Crystal, Case, Theory, Remark, Result
a-HfO2 (6.7 OH/nm²), "reaction [C4H10O3P]H* + Hf(NEtMe)4 → [C4H10O3P]Hf(NEtMe)3* + HNEtMe (Hf(NEtMe)4 = tetrakis(ethylmethylamido)hafnium) at a full inhibitor layer of butylphosphonic acid (bound by BuPO3H2 + OH* → PC4H10O3* + H2O; 3.3 per nm²), 1.19 nm² cell, gas at 10 Pa", transition-state theory on ωB97M-V//r2SCAN+rVV10, "not checked against measurements; from a constrained structure, not a true saddle; one patch of a glass that a learned potential made; with estimated vibrations", "Arrhenius activation energy of the reaction from the adsorbed state at 250 °C 0.51 eV; log10 of the surface reaction rate constant relative to the adsorbed state, k in s⁻¹, T = 250 °C 4.5; log10 of the rate constant of the reverse reaction in s⁻¹ at 250 °C -1.4; base-10 logarithm of the reactive sticking coefficient, 250 °C -8.3"
amorphous SiO2 with 4.1 OH per nm², "reaction O-H* + Hf(OtBu)4 → O-Hf(OtBu)3* + tBuOH (Hf(OtBu)4 = tetrakis(tert-butoxo)hafnium) at a full inhibitor layer of trimethoxy(propyl)silane (bound by Si(nPr)(OMe)3 + H* → SiC5H13O2* + CH4O; 2.8 per nm²), less one molecule per cell,, 1.45 nm² cell, gas at 10 Pa", transition-state theory on HSE06-D3(BJ)//r2SCAN+rVV10, not checked against measurements; crowded by its periodic images; one patch of a glass that a learned potential made; the slab has a lower form; with estimated vibrations, "Arrhenius activation energy of the reaction from the adsorbed state at 250 °C 1.81 eV; log10 of the surface reaction rate constant relative to the adsorbed state, k in s⁻¹, T = 250 °C -9.3"
a-Al2O3 (7.2 OH/nm²), "reaction Ru(tmm)(CO)3 → Ru(tmm)(CO)2* + CO (Ru(tmm)(CO)3 = tricarbonyl(trimethylenemethane)ruthenium) at a full inhibitor layer of (dimethylamino)trimethylsilane (bound by SiMe3(NMe2) + H* → SiC3H9* + C2H7N; 2.7 per nm²), less one molecule per cell,, 1.11 nm² cell, gas at 10 Pa", transition-state theory on rev-vdW-DF2//r2SCAN+rVV10, not checked against measurements; one patch of a glass that a learned potential made; the slab has a lower form; with estimated vibrations, "Arrhenius activation energy of the reaction from the adsorbed state at 250 °C 1.78 eV; log10 of the surface reaction rate constant relative to the adsorbed state, k in s⁻¹, T = 250 °C -4.1; log10 of the rate constant of the reverse reaction in s⁻¹ at 250 °C 12.0; base-10 logarithm of the reactive sticking coefficient, 250 °C -17.0"
m-ZrO2(-111) hydroxylated with 4.5 bridging OH nm⁻², "reaction C4H12NSi* + H2 → C4H13NSi + H* at a full inhibitor layer of bis(dimethylamino)dimethylsilane (bound by SiMe2(NMe2)2 + H* → SiC4H12N* + C2H7N; 2.3 per nm²), 1.33 nm² cell, gas at 10 Pa", transition-state theory on rev-vdW-DF2//r2SCAN+rVV10, r2SCAN+rVV10 missed its lab check on layers' densities and losses; a higher saddle may lie on the way, "Arrhenius activation energy of the reaction from the adsorbed state at 250 °C 1.80 eV; log10 of the surface reaction rate constant relative to the adsorbed state, k in s⁻¹, T = 250 °C -5.8; base-10 logarithm of the reactive sticking coefficient, 250 °C -20.5"
amorphous WO3 with 4.1 OH per nm² (a model of tungsten's native oxide), "reaction Mo(CO)6 → Mo(CO)5* + CO, 1.46 nm² cell, gas at 10 Pa", transition-state theory on optB88-vdW//r2SCAN+rVV10, "r2SCAN+rVV10 missed its lab check on sticking probabilities; an approximate top, which may be no true saddle; one patch of a glass that a learned potential made", "Arrhenius activation energy of the reaction from the adsorbed state at 250 °C 1.17 eV; log10 of the surface reaction rate constant relative to the adsorbed state, k in s⁻¹, T = 250 °C 1.9; log10 of the rate constant of the reverse reaction in s⁻¹ at 250 °C 8.7; base-10 logarithm of the reactive sticking coefficient, 250 °C -9.1"
clean Cu(111) surface, "reaction [C2H3O2]* + HfCl4 → Cl* + [C2H3O2]HfCl3* at a full inhibitor layer of acetic acid (bound by AcOH → C2H3O2* + ½ H2; 6.7 per nm²), less one molecule per cell,, 1.48 nm² cell, gas at 10 Pa", transition-state theory on optB88-vdW//r2SCAN+rVV10, "not checked against measurements; a higher saddle may lie on the way; from a constrained structure, not a true saddle; with estimated vibrations", "Arrhenius activation energy of the reaction from the adsorbed state at 250 °C 0.58 eV; log10 of the surface reaction rate constant relative to the adsorbed state, k in s⁻¹, T = 250 °C 7.6; log10 of the rate constant of the reverse reaction in s⁻¹ at 250 °C 11.1; log10(r_fwd / s⁻¹) per site at 250 °C, reverse reaction neglected 4.1"
bare Ru(0001), "reaction Hf(NMe2)4 → C8H23HfN4* + H* (by C-H scission; Hf(NMe2)4 = tetrakis(dimethylamido)hafnium) at a full inhibitor layer of benzaldehyde (bound by benzaldehyde → C7H5O* + ½ H2; 2.5 per nm²), 1.57 nm² cell, gas at 10 Pa", transition-state theory on optB88-vdW//r2SCAN+rVV10, "not checked against measurements; the inhibitors move aside, over an unknown barrier; with estimated vibrations", "Arrhenius activation energy of the reaction from the adsorbed state at 250 °C 0.24 eV; log10 of the surface reaction rate constant relative to the adsorbed state, k in s⁻¹, T = 250 °C 6.3; log10 of the rate constant of the reverse reaction in s⁻¹ at 250 °C 6.4; base-10 logarithm of the reactive sticking coefficient, 250 °C -3.3"
clean W(110) surface, "reaction Hf(OtBu)4 → C16H35HfO4* + H* (by C-H scission; Hf(OtBu)4 = tetrakis(tert-butoxo)hafnium) at a full inhibitor layer of butanethiol (bound by BuSH → C4H9* + S* + ½ H2; 2.7 per nm²), less one molecule per cell,, 1.48 nm² cell, gas at 10 Pa", transition-state theory on rev-vdW-DF2//r2SCAN+rVV10, not checked against measurements; with estimated vibrations, "Arrhenius activation energy of the reaction from the adsorbed state at 250 °C 0.55 eV; log10 of the surface reaction rate constant relative to the adsorbed state, k in s⁻¹, T = 250 °C 4.5; log10 of the rate constant of the reverse reaction in s⁻¹ at 250 °C 4.0; base-10 logarithm of the reactive sticking coefficient, 250 °C -7.5"
a-Si3N4 surface bearing 4.3 NH2 groups and 4.3 NH groups per nm², "reaction N-H* + Ru(EtCp)(dmpd) → N-Ru(EtCp)* + Hdmpd (Ru(EtCp)(dmpd) = (2,4-dimethylpentadienyl)(ethylcyclopentadienyl)ruthenium) at a full inhibitor layer of butanal (bound by butanal → C4H8O*; 0.9 per nm²), 1.16 nm² cell, gas at 10 Pa", transition-state theory on optB88-vdW//r2SCAN+rVV10, "not checked against measurements; crowded by its periodic images; from a constrained structure, not a true saddle; its edge-sharing tetrahedra may be unusually reactive; one patch of a glass that a learned potential made; the slab has a lower form; with estimated vibrations", "Arrhenius activation energy of the reaction from the adsorbed state at 250 °C 1.45 eV; log10 of the surface reaction rate constant relative to the adsorbed state, k in s⁻¹, T = 250 °C 0.3"
bare TiN(100), "reaction MoO2Cl2 → MoO2Cl* + Cl* at a full inhibitor layer of bis(dimethylamino)dimethylsilane (bound by SiMe2(NMe2)2 → SiC4H12N* + C2H6N*; 1.1 per nm²), 1.78 nm² cell, gas at 10 Pa", transition-state theory on optB88-vdW//r2SCAN+rVV10, "not checked against measurements; from a constrained structure, not a true saddle; with estimated vibrations", "Arrhenius activation energy of the reaction from the adsorbed state at 400 °C 0.48 eV; log10 of the surface reaction rate constant relative to the adsorbed state, k in s⁻¹, T = 400 °C 9.7; log10 of the rate constant of the reverse reaction in s⁻¹ at 400 °C 9.1; log10(r_fwd / s⁻¹) per site at 400 °C, reverse reaction neglected 4.2"
wurtzite-type CoO(0001) surface with a bridging OH coverage of 5.7 nm⁻² (model of the native oxide of Co), "reaction O-H* + HfCl4 → O-HfCl3* + HCl at a full inhibitor layer of aniline (bound by aniline + OH* → C6H6N* + H2O; 3.6 per nm²), less one molecule per cell,, 1.40 nm² cell, gas at 10 Pa", transition-state theory on HSE06-D3(BJ)//r2SCAN+rVV10, "not checked against measurements; from a constrained structure, not a true saddle; the true top may be higher; with estimated vibrations", "Arrhenius activation energy of the reaction from the adsorbed state at 250 °C 1.13 eV; log10 of the surface reaction rate constant relative to the adsorbed state, k in s⁻¹, T = 250 °C 2.2; base-10 logarithm of the reactive sticking coefficient, 250 °C 0.0"
a-Ta2O5 (4.7 OH/nm²), "reaction [C4H9O3P]H* + MoCl5 → [C4H9O3P]MoCl4* + HCl at a full inhibitor layer of butylphosphonic acid (bound by BuPO3H2 + OH* → PC4H10O3* + H2O; 4.7 per nm²), less one molecule per cell,, 1.27 nm² cell, gas at 10 Pa", transition-state theory on rev-vdW-DF2//r2SCAN+rVV10, "not checked against measurements; from a constrained structure, not a true saddle; one patch of a glass that a learned potential made; the products lie above the transition state; the reference layer relaxed to a lower form; the slab has a lower form; with estimated vibrations", "Arrhenius activation energy of the reaction from the adsorbed state at 400 °C 0.42 eV; log10 of the surface reaction rate constant relative to the adsorbed state, k in s⁻¹, T = 400 °C 10.1; base-10 logarithm of the reactive sticking coefficient, 400 °C -1.5"